Simulation summary

Compound; Space group; System; Method; Remark; Substitutional energy [eV]
ZrNi2Si3; C2/m; Sb substituting for Si (5-fold site), 1 in 24; HSE06; -; 1.00
Fe7Co2; #164; Al at the Fe position (Al_{Fe}) (next to 4 Co and 4 Fe), 1-in-28 replacement; optPBE-vdW; doubtful: it includes the strain energy of another functional's geometry; -0.97
KNbO3; #99; Ge at the Nb position (Ge_{Nb}), 1-in-8 replacement; PET-OMat-S (machine-learned potential); doubtful: it relaxed to a cell whose proportions differ from the given one's by over 8%; 5.41
Mn2VPO7; #8; Zn at the Mn position (Zn_{Mn}), 1-in-8 replacement; r²SCAN+rVV10; doubtful: it includes the strain energy of another functional's geometry; 1.08
BaSe2S; P-421m; Rb substituting for Ba, 1 in 8; SCAN+rVV10; doubtful: it includes the strain energy of another functional's geometry; 3.09
ZrInSb2; #38; Ti at the Zr position (Ti_{Zr}), 1-in-6 replacement; PBEsol; -; 0.96
PtAuAgZn; #99; Mn at the Pt position (Mn_{Pt}), 1-in-8 replacement; PBEsol; -; 0.82
Al3BP3As; #25; Se at the As position (Se_{As}), 1-in-4 replacement; MACE-MPA-0+D3(BJ) (machine-learned potential); -; -0.68